trigonal PtSeTe (P3m1, No. 156), at 3 GPa by optB88-vdW → cell volume per atom 22.8 Å³ per atom